Crystal  Symmetry  Case  Functional  Dopant donor level below the CBM (HSE06) [eV]  HSE06 defect acceptor level above the VBM [eV]  min(E_T − E_V, E_C − E_T) for the deepest defect level in HSE06 [eV]
GeSi2Se6  Ibam  point defect As_{Ge}  the study of a defect in HSE06 (on r2SCAN+rVV10's structures)  1.35  1.49  0.93
Sr3La(CN2)2F5  P1  point defect Y_{Sr}  the study of a defect in HSE06 (with r2SCAN+rVV10's lattice and size correction)  1.01  4.05  1.01